Cs5CuO2Te (space group P4/mmm) / r²SCAN / formation energy: -1.20 eV/atom
Mg4SSeTe2 (space group R3m) / GGA-PBEsol / computed smallest direct gap: 1.502 eV